formula, space group, theory, result
Co3Cu2Pr, No. 191, r²SCAN, crystal density 8.34 g/cm^3; signed distance to the hull of all other phases (positive above) 57 meV per atom; DOS at the Fermi level 0.38 per eV per atom
HfSnMoTe6, P1, r²SCAN+rVV10, cell volume per atom 30 Å^3/atom
Cs4InLiSn3, No. 9, r²SCAN, crystal density 4.19 g/cm^3; signed distance to the hull of all other phases (positive above) -14 meV per atom; cohesion energy 2.20 eV per atom
O3Ru, No. 221, r²SCAN+rVV10, net spin moment 0.0 μB per atom